Computed values

r2SCAN run on (11-22)-oriented LaBeGa surface (#187) finished: vacuum work function = 3.31 eV